Computed values

| formula | symmetry | functional | crystallographic density D$_{x}$ [g/cm^3] | decomposition energy ΔE$_{d}$ (compound minus competing phases) [meV atom⁻¹] | energy of cohesion [eV/atom] |
|---|---|---|---|---|---|
| NbCoSi | F-43m | r²SCAN | 6.81 | 66 | 5.90 |